DFT results

At the mBEEF level, NbY<sub>3</sub>O<sub>7</sub> (space group Pnma, #62) shows a harmonic mean of the directional hole effective masses of 3.053 m_e.
At the N12 level, cobalt antimonate (space group P-31m, #162) (remark: doubtful) shows a harmonic mean of the directional hole effective masses of 7.772 m_e.
At the r2SCAN level, Be<sub>3</sub>Ba<sub>3</sub>As<sub>2</sub>PH<sub>3</sub> (space group R3, #146) (+2.4% equibiaxial strain in (10-10), other strain components zero) (remark: doubtful: two programs disagree under PBEsol) shows a harmonic mean of the directional hole effective masses of 0.756 m_e and a strain energy per atom of 8.384 meV/atom.
According to PBEsol, ordered Sn<sub>0.25</sub>Si<sub>0.75</sub>O<sub>2</sub> (space group Immm, #71) has a harmonic mean of the directional hole effective masses of 1.315 m_e.
According to mBJ, Zn<sub>3</sub>Hg<sub>2</sub>MgS<sub>6</sub> (space group Cm, #8) has a harmonic mean of the directional hole effective masses of 0.710 m_e.
According to r²SCAN-L, BiAcK<sub>2</sub>S<sub>4</sub> (space group P2/m, #10) (remark: doubtful) has a harmonic mean of the directional hole effective masses of 1.246 m_e.
According to r²SCAN+D4, ZnAgCsSe<sub>2</sub> (space group Cmme, #67) (lattice fixed to that of CsAuZnSe<sub>2</sub>) has a harmonic mean of the directional hole effective masses of 0.755 m_e.
According to vdW-DF2, LaScOS2 (space group P4/nmm) has a harmonic mean of the directional hole effective masses of 0.900 m_e.